Task: estimate the r2SCAN meta-GGA result for GaAlAs2 in Pmc21.
Answer: mean electron effective mass 0.26 electron masses

Q: What does GGA-PBE give for CdScInO₄ in R3m, No. 160 (+3% [0001] uniaxial strain)?
A: The mean electron effective mass is 0.24 electron masses.

Task: estimate the r2SCAN meta-GGA result for ordered In₀.₂Ga₀.₄Al₀.₄P in Cm, No. 8 (remark: doubtful).
Answer: mean electron effective mass 0.36 electron masses

Task: estimate the mBJ result for Pb2HfSnO6 in P4/mmm (at 5 GPa).
Answer: mean electron effective mass 0.34 electron masses

Task: estimate the GGA-PBE result for ordered Zr₀.₅Ti₀.₅O₂ in I4̄m2, No. 119.
Answer: mean electron effective mass 0.79 electron masses

Q: What does GGA-PBEsol give for ordered Ba₀.₅Sr₀.₅ZrO₃ in Pmm2, No. 25 (-3% [001] uniaxial strain)?
A: The mean electron effective mass is 0.49 electron masses.

Task: estimate the GGA-PBE result for ordered W₀.₅Mo₀.₅SSe in Cm, No. 8 (remark: doubtful).
Answer: mean electron effective mass 0.59 electron masses

Task: estimate the GGA-PBEsol result for KLiNb2O6 in R32 (at 16 GPa).
Answer: mean electron effective mass 0.51 electron masses

Q: What does GGA-PBE give for SrCN₂ in R3̄m, No. 166 (keeping the CaCN₂ lattice)?
A: The mean electron effective mass is 0.57 electron masses.

Task: estimate the r2SCAN meta-GGA result for Pb₂SiSe₄ in P2₁/c, No. 14 (biaxial ε∥ = -0.75%, (001) plane).
Answer: mean electron effective mass 0.52 electron masses

Task: estimate the GGA-PBE result for ZrMoO₅ in Pm, No. 6 (biaxial ε∥ = +2%, (010) plane) (remark: doubtful).
Answer: mean electron effective mass 0.68 electron masses

Q: What does DFT-LDA give for GaAl₂As₃ in Imm2, No. 44 (-1.2% [100] uniaxial strain) (remark: doubtful)?
A: The mean electron effective mass is 0.32 electron masses.

Q: What does r2SCAN meta-GGA give for K₂CdSe₂O₆ in R3̄m, No. 166?
A: The mean electron effective mass is 0.68 electron masses.

Task: estimate the DFT-LDA result for GeSi2O6 in C2.
Answer: mean electron effective mass 0.51 electron masses

Task: estimate the rev-vdW-DF2 result for ordered Mg₀.₅Zn₀.₅Cl₂ in P4̄m2, No. 115 (-2% [110] uniaxial strain).
Answer: mean electron effective mass 0.44 electron masses

Task: estimate the GGA-PBEsol result for ordered Mg₀.₅Zn₀.₅SnO₃ in R3, No. 146.
Answer: mean electron effective mass 0.24 electron masses

Task: estimate the GGA-PBE result for PbSrHfSnO₆ in Pmmm, No. 47.
Answer: mean electron effective mass 0.50 electron masses

Task: estimate the GGA-PBE result for alpha-Si3N4 in P31c (+0.8% uniaxial strain along [11-20]).
Answer: mean electron effective mass 0.70 electron masses
When Si3N4 (amorphous) is measured, the electron mass is 0.5 m_e (film, approximate value).

Task: estimate the GGA-PBE result for HfMoO₅ in Pmn2₁, No. 31 (at 6 GPa).
Answer: mean electron effective mass 1.03 electron masses

Task: estimate the rVV10 result for Mg₄ZrN₄ in P4̄3m, No. 215 (biaxial ε∥ = +1.5%, (001) plane).
Answer: mean electron effective mass 0.37 electron masses

Q: What does GGA-PBE give for Pb2HfTiO6 in P4mm (+1.6% biaxial strain in the (001) plane, other dimensions held) (remark: doubtful)?
A: The mean electron effective mass is 0.91 electron masses.

Task: estimate the DFT-LDA result for ordered ZnS₀.₅Se₀.₅ in Cm, No. 8 (shear strain of +5.4% between the [001] and [010] directions).
Answer: mean electron effective mass 0.13 electron masses

Task: estimate the GGA-PBE result for ordered In₀.₂₅Al₀.₇₅N in P6̄m2, No. 187.
Answer: mean electron effective mass 0.23 electron masses

Q: What does GGA-PBEsol give for ScAlO3 in R3c (remark: doubtful)?
A: The mean electron effective mass is 3.84 electron masses.